Calculated properties

DFT-r2SCAN predicts that a (110)-oriented rock-salt titanium monocarbide surface (terminated by TiC over TiC) has a displacement of surface titanium atoms away from the middle of the slab of -0.15 Å and a displacement of surface carbon atoms away from the middle of the slab of -0.02 Å.

r²SCAN+rVV10 predicts that a (01-12)-oriented ScYBa3S6 surface in No. 167 (terminated by half a layer of BaY over S) has a γ_surf of 1.1 J m-2.